First-principles data

When neutral interstitial Mg (Mg(i)) in MgLa2Au3Ga4 [P-4m2] (simulation box of 30 atoms) is calculated with r²SCAN, the maximum host-atom displacement is 0.666 angstrom.
We ran r²SCAN on the (11-20) surface of TlMnSbI6 [P312] (3.8 Å film) and found that its E_vac − E_CBM is 4.28 eV.
We ran LDA on neutral interstitial Li (Li(i)) in Zr3Ge3N8 [Imm2] (simulation box of 28 atoms) and found that its computed width of the largest electronic gap close to EF is 0.855 eV and its computed energy gap between occupied and unoccupied states is 0.000 eV.
When a film, in (11-20) orientation, of Ge3C (parent-cubic {110} orientation, thickness of about 7 Å, with replacement of the outermost germanium by silicon) is calculated with GGA-PBEsol, the workfunction is 4.64 eV.